Calculated properties

## individual Co atom on the (100) surface of Pd
PBEsol results
distance to the closest Pd atom at the energetically most favorable site: 2.39 Å
height h at the preferred adsorption site, above the top atom of the clean surface: 1.34 Å
Bader charge in the most favourable adsorption site: 0.42 e
absolute Hirshfeld spin moment of the adatom at its most stable site: 2.35 μB

## single adatom of Cu on Ta(110) with one quarter of its top-layer sites taken by Pd
r²SCAN+rVV10 results
remark: the added element's arrangement is assumed
nearest-neighbor Pd distance at the saddle point of the minimum-barrier hop: 2.44 Å
adatom height at the transition state of the easiest hop, relative to the clean surface's outermost atom: 1.83 Å
Bader charge at the saddle point of the lowest-barrier hop: -0.25 e
magnitude of the adatom's Hirshfeld spin moment at the transition state of the lowest-barrier hop: 0.00 μB

## Pd/Pd(1 ML)/Mo(110) with the overlayer pseudomorphic, single adatom
r²SCAN+rVV10 results
remark: the added element's arrangement is assumed
distance to the closest Pd atom at the energetically most favorable site: 2.59 Å
height h at the preferred adsorption site, above the top atom of the clean surface: 1.88 Å
Bader charge in the most favourable adsorption site: -0.13 e
absolute Hirshfeld spin moment of the adatom at its most stable site: 0.00 μB

## a single Co adatom on one layer of pseudomorphic Pd on Ru(0001)
r²SCAN+rVV10 results
remark: the added element's arrangement is assumed
distance to the closest Pd atom at the energetically most favorable site: 2.42 Å
height h at the preferred adsorption site, above the top atom of the clean surface: 1.90 Å
Bader charge in the most favourable adsorption site: 0.45 e
absolute Hirshfeld spin moment of the adatom at its most stable site: 2.51 μB
energy in the hcp hollow less that in the fcc hollow: -0.002 eV

## Mo monomer on a monolayer of Pd strained pseudomorphically to W(110)
r²SCAN+rVV10 results
remark: functionals disagree on its spin; the added element's arrangement is assumed
nearest-neighbor Pd distance at the saddle point of the minimum-barrier hop: 2.61 Å
adatom height at the transition state of the easiest hop, relative to the clean surface's outermost atom: 2.20 Å
Bader charge at the saddle point of the lowest-barrier hop: 0.41 e
magnitude of the adatom's Hirshfeld spin moment at the transition state of the lowest-barrier hop: 4.29 μB